Calculated properties

Task: estimate the r2SCAN+rVV10 result for Eu1 F1 I2 (space group P63/mmc, no. 194).
Answer: site-projected magnetic moment of Eu 6.28 Bohr magnetons and site-projected magnetic moment of I -0.17 Bohr magnetons

Task: estimate the r2SCAN result for Mn3 Ni1 Pd12 (space group P4/mmm, no. 123).
Answer: site-projected magnetic moment of Ni 1.07 Bohr magnetons

Q: What does r2SCAN+U give for Li3 Mn1 O8 P2 (space group C2/c, no. 15)?
A: The site-projected magnetic moment of Mn is 3.28 Bohr magnetons.

Task: estimate the r2SCAN result for KPuF6 (space group P-31c).
Answer: site-projected magnetic moment of Pu 2.65 Bohr magnetons

Q: What does r2SCAN give for Mn1 Pt9 Sb2 (space group P4/mmm, no. 123)?
A: The site-projected magnetic moment of Mn is 4.23 Bohr magnetons.

Task: estimate the r2SCAN+U+rVV10 result for Ba1 Cl6 Cs1 Ni1 (space group I-4m2, no. 119).
Answer: site-projected magnetic moment of Ni 1.23 Bohr magnetons

Task: estimate the r2SCAN+U result for Bi25FeO39 (space group R3).
Answer: site-projected magnetic moment of Fe 3.76 Bohr magnetons

Q: What does r2SCAN+rVV10 give for Ba1 Br6 Na1 Np1 (space group P-31c, no. 163)?
A: The site-projected magnetic moment of Np is 3.76 Bohr magnetons.

Q: What does r2SCAN+U give for Al1 B2 Mn1 O8 Pb2 (space group P21/c, no. 14)?
A: The site-projected magnetic moment of Mn is 3.30 Bohr magnetons.

Task: estimate the r2SCAN result for La12Co6Ni (space group Im-3).
Answer: site-projected magnetic moment of Ni -0.10 Bohr magnetons

Q: What does r2SCAN give for Li1 Te2 V1 (space group C2/m, no. 12)?
A: The site-projected magnetic moment of V is 2.14 Bohr magnetons and the site-projected magnetic moment of Te is -0.12 Bohr magnetons.

Task: estimate the r2SCAN+rVV10 result for Se7 Sn4 U1 (space group Cm, no. 8).
Answer: site-projected magnetic moment of U 1.84 Bohr magnetons